r2SCAN ΔSCF gives a Zr atom (bonded to 8 O at 2.10 to 2.53 Å; 3.2 Å from the defect's centre; 3.0 Å into the monoclinic ZrO2(010) from the electrode's outer plane) at H on O's site (2.0 Å into the monoclinic ZrO2(010) from the electrode's outer plane) in a stack of monoclinic ZrO2(010) between TiN(001) electrodes with 5.5 more O per nm² (remark: atoms' shifts narrowly missed their lab check; one small model of the interface; includes a wider rearrangement of the stack; atoms move off their sites; a final state screened by an electron from the metal, up to 1 eV under the poorly screened one; the oxide's binding energies are probably too high) a Fermi-referenced Zr 3d binding energy of the solid minus the vacuum-referenced value for ZrF4 gas of -8.80 eV.

HSE06 ΔSCF on r2SCAN+rVV10 geometries predicts that a surface Al atom (bonded to 6 O; 3.5 Å below the adsorbate-free surface's top heavy atom) beside intact adsorbed CH2 on non-crystalline Al2O3 carrying 7.2 OH per nm² of surface (0.90 nm⁻² coverage) (remark: one small patch, and a learned potential made the glass; the surface is metastable, as it has a lower form; at best metastable, as a reacted form is lower; a bond of the surface opens) has an Al 2p3/2 binding energy shift relative to the substrate peak of -0.02 eV.

B2GP-PLYP-D3(BJ)//ωB97X-D3(BJ) predicts that the gas-phase dissociative electron attachment e⁻ + ZnCl(Me-amd) → ZnCl + Me-amd⁻ (Me-amd: N,N'-dimethylacetamidinato) (remark: not checked against measurements) has a thermochemical onset at 0 K of 2.05 eV.

RPBE//rev-vdW-DF2 predicts that the reaction 7 CoSi(s) + Co(Me-amd)2(g) → 4 Co2Si(s) + Si3N4(s) + 7/2 C(s) + 9/2 CH4(g) (Me-amd: N,N'-dimethylacetamidinate) (remark: this method missed its lab check, putting depositions too far uphill) has an electronic reaction energy ΔEr of -7.73 eV, a reaction free energy at 200 °C with each gas at 1 bar of -9.45 eV, a reaction free energy at 300 °C with each gas at 1 bar of -9.73 eV and a reaction free energy at 400 °C with each gas at 1 bar of -10.01 eV.